First-principles data

PET-OMAD-S (machine-learned potential) gives WTeO6 (space group P4cc) a highest zone-center phonon frequency of the computed cell of 1007 cm^-1.
DFT (r2SCAN) predicts that rhombohedral Sb (space group R-3m) has a highest zone-center phonon frequency of the computed cell of 157.3 cm^-1.
DFT (PBEsol) gives SnSi2Ge3 (space group Cm) (ordered Cm structure) a highest zone-center phonon frequency of the computed cell of 394.2 cm^-1 and a total energy with respect to the Cc-ordered phase of 18.47 meV per atom.
PET-OMat-S (machine-learned potential) predicts that HfSiO4 (space group F-43m) has a highest zone-center phonon frequency of the computed cell of 1124 cm^-1.
PET-OMat-S (machine-learned potential) gives MnS (space group R-3m) ((0001) biaxial strain, ε = -0.75%) a highest zone-center phonon frequency of the computed cell of 279.6 cm^-1.
PET-MAD-S 1.6 (machine-learned potential) predicts that GaAgS2 (space group Amm2) has a highest zone-center phonon frequency of the computed cell of 281.6 cm^-1.
DFT-LDA predicts that AuCuSb (space group P4/nmm) has a highest zone-center phonon frequency of the computed cell of 184.1 cm^-1.
DFT (PBEsol) predicts that CdCsI2Br (space group Fmmm) has a highest zone-center phonon frequency of the computed cell of 136.3 cm^-1 and a total energy with respect to the Pmmm-ordered phase of 18.16 meV per atom.
MACE-MPA-0 (machine-learned potential) gives Fe (space group I4/mmm) (uniaxial [001] strain of +2.4%) a highest zone-center phonon frequency of the computed cell of 115.2 cm^-1.
Measurements on MnTe (NiAs type, P63/mmc) find an ordered moment of 5 μB (for Mn). BLYP predicts that MnTe (space group R-3m) has a highest zone-center phonon frequency of the computed cell of 147.7 cm^-1 and a maximum local spin moment of 4.251 μB.
PET-MAD-S 1.6 (machine-learned potential) gives TaZrGe2 (space group Immm) a highest zone-center phonon frequency of the computed cell of 263.2 cm^-1.
SevenNet-l3i5 (machine-learned potential) predicts that SO2 (space group P41212) has a highest zone-center phonon frequency of the computed cell of 1248 cm^-1.